Computed values

At the r2SCAN level, LiMg3W2Pd18 [I4mm] shows a crystallographic density D_x of 10.92 g/cm³, an average nearest-neighbor distance ⟨d_NN⟩ of 2.719 Å, a length of lattice vector a of 5.518 Å, a c lattice constant of 23.60 Å, a mean bond length at the Mg site for 12-fold coordination of 2.793 Å and a mean bond length at the Li site for 12-fold coordination of 2.780 Å.
According to SOGGA, a (110) film of Sr2V2O7 (about 12 Å thick (on the ordered crystal's own axes), with Se for the outermost O) has a conduction band minimum below the vacuum level of 4.09 eV.